[r2SCAN+rVV10] isolated slab with 6 metal-atom layers built from bulk ferroelectric Pca21 HfO2 in the (001) orientation, polar axis c, with 4 H2O taken up on each face and 1 × (H⁺ taken off on the positive face and H⁺ added on the negative face) per 26 Å² cell (remark: not checked against measurements; rough, as the bare film leaves this phase): E_ads(H2O) per cell vs. the bare slab (negative = favourable) = -9.706 eV